Si-Si bond cleavage in SiH(SiH3)2-SiH3 (a cluster model of silicon) by HF in aqueous solution, microsolvated by 4 extra waters, 1 mol/L etchant, associative route; ωB97M-V/SMD//B3LYP-D4 (remark: this method missed its lab check; the change with temperature is unreliable); largest free energy barrier at 80 °C measured from the reactants or any preceding minimum: 128.8 kJ/mol; log10 of the pseudo-first-order Eyring rate constant per bond in s⁻¹ at 80 °C and 1 mol/L etchant: -6.2
NiSi (Pnma), Pt-C pair (Pt on Ni's site and C off-centre on a vacant Ni site), MnP type structure, 96-site supercell; r²SCAN (remark: not checked against measurements; may include binding to the vacancy beside C; the interaction reaches far, so further shells and periodic images may matter); binding energy of the lowest-energy configuration found (positive = attractive): 0.303 eV
gaseous RuH(PF3)3, name: hydridotris(trifluorophosphine)ruthenium; G0W0@ωB97X-D3(BJ)//ωB97X-D3(BJ) (remark: not checked against measurements); vertical ionization energy from occupied level 19 (counted from the HOMO, degenerate levels as one): 22.7 eV; vertical ionization energy from occupied level 20 (counted from the HOMO, degenerate levels as one): 38.4 eV; vertical ionization energy from occupied level 21 (counted from the HOMO, degenerate levels as one): 39.9 eV
hafnium zirconate (HfZrO4) (#7), Zr monovacancy adjacent to a Ta atom occupying a Hf lattice site, -3 charge state, polar o-phase, Hf and Zr ordered on alternate (001) planes; r²SCAN; Bader charge of one Hf atom 3.8 Å from the defect center: 2.64 e; O QTAIM charge (single atom, 4.0 Å from the defect centre, lower-valued of 2 site types there): -1.33 e; partial charge q from Bader analysis of one O atom 4.0 Å away from the defect center, the higher in signed value of 2 types there: -1.26 e; Bader charge of one O atom 4.2 Å from the defect center: -1.29 e; Bader charge of one Hf atom 4.7 Å from the defect center: 2.65 e
cubic Ga3AlP4 (#215), La atom occupying a Ga lattice site, ordered alloy; DD-RSH-CAM (remark: a charge may not be stable); max. stable charge state q: 1 e; lower limit of the stable charge states: 0.00 e
clean Co(0001) surface, C atom (bonded to H, 2 C and Ru; one of 5 alike) of intact adsorbed RuCp2, coverage = 1.19/nm2; r2SCAN on r2SCAN+rVV10 geometries (remark: partly dissociated, with a bond stretched by over 18%; at best metastable, as a reacted form is lower); ground-state Bader charge of C: -0.14 e; Bader atomic charge q(C) in the core-hole final state, hole charge counted: -1.25 e; increase in the adsorbate's Bader electron population with the core hole (an overestimate of the charge transfer): 0.86; initial-state C 1s CLS range over like atoms (max − min): 0.10 eV
wurtzite AlN (P63mc), O on N's site next to Y on Al's site, charge 0, spin 1/2, about C1 symmetry, nucleus: Al with 3 N at 1.90 to 1.92 Å and 1 O at 2.01 Å, with the most spin; HSE06 (remark: this charge is never the stable one; the isotropic part lacks core polarization); ²⁷Al isotropic hyperfine coupling constant: 225 MHz; ²⁷Al anisotropic hyperfine constant b (A∥ = a + 2b): 20.4 MHz
(10-10) surface of fluorinated wurtzite-type ZnO, 11.9 F atoms/nm², ligand transfer F* + AlCl(CH3)2 → CH3* + AlFCl(CH3), which hands CH3 to a top Zn atom (originally bonded to 4 F and 1 O), 1.34 nm^2 surface supercell; r2SCAN+rVV10 (remark: this method missed its lab check on barriers; a higher saddle may lie on the way; a lower path may exist; a more strongly bound state lies off this path; the surface is metastable, as it has a lower form); max_(i<j) (E_j − E_i) along the reaction path, including desorption: 2.01 eV
hydroxylated monoclinic HfO2(-111), with 2.3 terminal OH and 2.3 bridging OH per nm², Hf atom (bonded to 10 C and 2 Cl, and to O of the surface) of intact adsorbed HfCp2Cl2, coverage 0.76 per nm²; r2SCAN ΔSCF on r2SCAN+rVV10 geometries (remark: its lab check passed, but had no case like this; its calibration, in a metal, may not carry over; less sure for a transition metal in a compound); E_B(Hf 4f7/2) (adsorbate-free surface E_vac = 0, calibrated to one experimental line): 21.64 eV
hafnon (hafnium(IV) silicate), Ti atom occupying a Hf lattice site adjacent to a P atom occupying a Si lattice site, q = -3, S = 1, approximate C1 symmetry; r2SCAN on HSE06 geometries; spin population summed over all Hf atoms: 0.05 electrons; spin population summed over all O atoms: 0.23 electrons; spin population summed over all P atoms: 0.01 electrons; spin population summed over all Si atoms: 0.02 electrons; spin population summed over all Ti atoms: 1.68 electrons
baddeleyite (zirconium oxide), N atom occupying an O lattice site, 3-fold Zr-coordinated O site, mean distance 2.09 Å, total magnetic moment 1 μB for q = +2 and 0 μB for q = +1, metastable configuration for q = +2; HISS + one-dimensional multiphonon theory with HSE06 coupling (remark: one charge is never the lowest (negative U); other routes probably dominate; such values missed their lab check badly, and real capture can be far faster); σ_n (direct multiphonon, 300 K, q = +2): 2.1e-24 cm²
the (42-61) twin boundary in WC-type TaN; PBEsol (remark: not checked against measurements); γ_GB: 3.004 J m-2
bare GaN (10-10) substrate, surface N atom (bonded to Ga, and to C of the adsorbate; 1.9 Å above the adsorbate-free surface's top heavy atom) beside reacted W(CO)6 (split into C6O5W (on Ga and N) and O (on Ga)), coverage = 1.01/nm2; r2SCAN+rVV10 (remark: other products may be lower); r(N-Ga): 1.93 Å; r(N_surf–C_ads): 1.18 Å
Si2N2O (Cmc21), B on Si's site, net spin 2 μB at charge +1 and 1 μB at charge 0; DD-r2SCAN + one-dimensional multiphonon theory with HSE06 coupling (remark: from an extrapolated curve; such values missed their lab check badly, and real capture can be far faster); direct NMP hole capture cross section, 300 K, charge state 0: 7.1e-15 cm²
hydroxylated hexagonal La2O3(0001), with 10.0 OH per nm², C atom (bonded to H, O and 2 C) of intact adsorbed iPrOH, coverage 0.83 per nm²; r2SCAN+rVV10 (remark: one of several forms of this termination; the surface is metastable, as it has a lower form); r(C-H): 1.10 Å; r(C-O): 1.42 Å; bond length d(C-C): 1.52 Å; z − z(top heavy atom of the adsorbate-free surface): 2.0 Å
NF3 adsorbed on the clean Cu2O(111) surface, coverage 0.81 per nm², reacted: split into NO (with O from the surface, unbound) and 3 × F (on Cu), 3 F-N bonds opened; rev-vdW-DF2//r2SCAN+rVV10 (remark: not checked against measurements; other products may be lower); reactive adsorption energy from the gas (negative if exothermic): -3.27 eV
GaSb (F-43m), in compression along [110], other stresses relaxed; PBEsol (remark: not checked against measurements); compressive σ_ideal (Cauchy stress, first peak): 12.3 GPa; compressive engineering strain at peak stress: 14 %
Ge–H oxidation in Ge(GeH3)(SiH3)2–H (SiGe model cluster) by HO2⁻(aq), single-step oxidation in 1 M etchant, 3 extra water molecules treated explicitly; LC-ωPBE-D3(BJ)/SMD//B3LYP-D4 (remark: this method missed its lab check); complexation free energy at 25 °C (reactant complex minus separated reactants): 16.1 kJ/mol; Gibbs free energy of the transition state (Ge–O and H–O formation, Ge–H and O–O cleavage) relative to the separated reactants at 25 °C: 152.3 kJ/mol; G(product complex) − G(separated reactants) at 25 °C: -329.7 kJ/mol
monoclinic tetraboron carbide (B4C) (#8), Li interstitial; DD-RSH-CAM (remark: the carriers may be the host's own; a lower state may be missing; a further charge may be stable; this method missed its lab check); only stable charge state q: 1 e
gaseous Zr(NMe2)3(OSiH3), name: tris(dimethylamido)(siloxo)zirconium; B2GP-PLYP-D3(BJ)//ωB97X-D3(BJ) (remark: not checked against measurements); ionization energy without geometry relaxation: 7.92 eV; adiabatic ionisation potential (AIP): 7.02 eV
near-interface V_O, SiO2 on the polar faces of Al0.25Ga0.75N, 3.6 Å on the a-SiO2 side of interface 1, Al0.25Ga0.75N(0001) metal face, site bonded to 2 Si atoms; HSE06 (remark: one site in one model; this method missed its lab check); trap energy E_T − E_V for the +1/0 transition, with respect to the a-SiO2 valence band: 4.03 eV; thermodynamic transition level (+1/0), energy below the conduction band minimum of amorphous SiO2: 3.44 eV
clean W(110) surface, surface W atom (bonded to 10 W, and to O of the adsorbate; 0.1 Å above the adsorbate-free surface's top heavy atom) beside intact adsorbed MeSO3H, coverage = 0.88/nm2; RPBE ΔSCF on r2SCAN+rVV10 geometries (remark: its lab check passed, but had no case like this; at best metastable, as a reacted form is lower); W 4f7/2 core-level binding energy relative to E_F (calibrated against one experimental peak): 31.49 eV; E_B(W 4f7/2) − E_B(substrate W 4f7/2): 0.10 eV
RhCl(PF3)2(ads) → RhCl(PF3)(ads) + PF3(ads) on O-covered Rh(111), initial O coverage 10.2 atoms nm⁻², cell cross-section 1.57 nm^2; r2SCAN+rVV10//rev-vdW-DF2 (remark: the same calculation in rev-vdW-DF2 missed its lab check on clean surfaces' barriers; the barrier may be too high, as the path starts above the reactants' lowest state; the slab's lower magnetic state isn't used); barrier height from the adsorbed reactant to the transition state: 0.88 eV; saddle-point energy with respect to the gaseous reactant: -2.04 eV; ΔE_TS relative to the clean surface (gas-phase reference for both): 1.64 eV
amorphous indium gallium zinc oxide with an atomic ratio of In:Ga:Zn = 1:1:2, Zn atom (bonded to 4 O; 2.92 Å from the defect) at interstitial H (charge +1; as a hydroxyl; nearest metals In at 2.7 Å, In at 2.8 Å, Zn at 2.9 Å, Zn at 2.9 Å and Ga at 3.1 Å); r²SCAN (remark: not checked against measurements; a learned potential made the glass; without the cell's charged background, about 0.2 eV higher per unit of positive charge; with the core hole its sign may differ); Zn 1s binding energy shift in the initial-state approximation, relative to the Zn mean in the pristine film: 0.07 eV; Zn 1s BE shift (initial state only, same atom, defective minus pristine): 0.08 eV
amorphous indium gallium zinc oxide with an atomic ratio of In:Ga:Zn = 3:2:1, O atom (bonded to 2 Ga and 1 Zn; 2.74 Å from the defect) at an O vacancy (charge +2; the missing O was bonded to 1 In, 1 Ga and 1 Zn; nearest metals Ga at 2.2 Å, In at 2.5 Å, Zn at 2.6 Å, In at 3.1 Å and Ga at 3.5 Å); HSE06 on r2SCAN geometries (remark: such values missed their lab check; a learned potential made the glass; the sign means little, as η is near 1); oxygen-17 quadrupolar coupling C_Q: -5.67 MHz
rock salt AlN with Be on 8.33% of the cation sites and Zr on 8.33% of the cation sites, stress-free, one quasi-random Al40Be4Zr4N48 cell; LDA (remark: not checked against measurements); a: 4.069 Å
gas-phase protolysis MoH2Cp2 + (CH3)2NNH2 → MoH(CH3N(CH3)NH)Cp2 + H2; ωB97X-D3(BJ); distance between the Mo and H atoms of the reacting bond in the first reactant: 1.67 Å; BO_Mayer(Mo–H) of the reacting bond in reactant 1: 0.84; atomic charge of Mo in the first reactant from Hirshfeld population analysis: 0.35 e; length of the hydrogen–nitrogen bond that reacts in the second reactant: 1.01 Å; Mayer's bond order for the reacting hydrogen-nitrogen bond in the second-listed reactant: 0.99
CH3CCHCCH3* → CH3CCHCCH2* + H* on Al/Cu-terminated θ-CuAl2(101); harmonic transition-state theory on optB88-vdW//rev-vdW-DF2 (remark: the same calculation in rev-vdW-DF2 missed its lab check on barriers; the surface itself rearranges); 200 °C forward rate constant, log10(k/s⁻¹): 3.1; 300 °C forward rate constant, log10(k/s⁻¹): 4.8; 400 °C forward rate constant, log10(k/s⁻¹): 6.0
a free-standing (0001) film of 7 cation layers cut from α (corundum, R-3c) Al2O3, indexed on a 4.8 × 4.8 × 13.0 Å cell, 2×2 cell, bare, doped with 1 In for Al per 78 Å² cell, dopants in the middle layers; PBEsol on r2SCAN+rVV10 geometries (remark: not checked against measurements); solution energy (taking up bixbyite In2O3 and giving off corundum): 1.438 eV per In; magnitude of the dopant-induced change in the vacuum potential step across the slab: 0.19 eV
a-InGaZnO4 with OH (reconstructed), OH → Cl at 6.9 nm⁻², recoil ejection of ZnCl from the surface, single trajectory, E_recoil = 13.2 eV, ZnCl with its bridging ligands kicked collectively along the outward normal, 3 Zn–O + 1 Zn–Cl + 2 Cl–Zn bonds to the surface, Zn depth 1.70 Å below the top atom, cell area 1.16 nm², 0 K; r2SCAN molecular dynamics (remark: a learned potential made the glass); ZnCl displacement along the outward normal at t = 87.88 fs: 3.55 Å; ZnCl displacement along the outward normal at t = 104.1 fs: 4.02 Å; ZnCl displacement along the outward normal at t = 122.69 fs: 4.50 Å; ZnCl displacement along the outward normal at t = 147.45 fs: 5.04 Å; ZnCl displacement along the outward normal at t = 174.27 fs: 5.51 Å; ZnCl displacement along the outward normal at t = 208.25 fs: 6.02 Å
β-Ga2O3:V (C2/m) with [V] = 1.6×10²¹ cm⁻³ (4.17% of the Ga sites), uncharged dopants in a regular array, each next to 6 oxygen atoms, r2SCAN lattice as before doping, mirror-only site symmetry, SOC ignored; r²SCAN (remark: not checked against measurements); CB group velocity divided by that of the pristine host, corrected for supercell folding and taken at the level one electron per impurity atom would reach: 0.97; spectral weight retained by the unfolded CB at the energy that one electron per dopant would fill it to: 96 %; contribution of vanadium orbitals to the conduction band at the hypothetical Fermi surface for one electron per dopant: 1.3 %; projected weight of the undoped conduction band on the atom to be replaced, at the level one electron per dopant would reach: 2.0 %
the gas-phase protolysis HfCl4 + CH3CH(CH3)OH → Hf(CH3CH(CH3)O)Cl3 + HCl; PW6B95-D3(BJ)//ωB97X-D3(BJ) (remark: the same calculation in ωB97M-V missed its lab check on activation energies); ΔH‡(298 K) relative to separated reactants on the singlet surface: -5.2 kJ/mol